DFT results

Zn<sub>2</sub>SiSe<sub>4</sub> (I-42m, #121), neutral selenium vacancy (V<sub>Se</sub>), Se-rich by HSE => ΔE<sub>f</sub> 2.74 eV
Ta<sub>2</sub>MoC<sub>3</sub> (tantalum molybdenum carbide) (Immm, #71), (001) face by r²SCAN => vacuum work function 3.93 eV